First-principles data

With r2SCAN+rVV10, we obtain for a 4-atom Ir cluster on bare monoclinic WO3(001) (lowest heaped or upright form) a shortest intracluster Ir–Ir distance of 2.36 angstrom, a min. distance to a surface oxygen atom of 1.87 angstrom, a Σq_Bader over the cluster atoms of 1.17 e, a Hirshfeld-partitioned net spin moment on the supported cluster of 1.1 μB and a cluster adhesion energy referenced to the unrelaxed gas-phase cluster in its supported shape (positive means bound) of 7.11 eV.